At the SCAN level, wurtzite MgO [P63mc] (at 3 GPa) shows a calculated lowest direct bandgap of 4.192 eV. Measurements on MgO (Fm-3m) at ambient pressure find a band gap of 7.77 eV.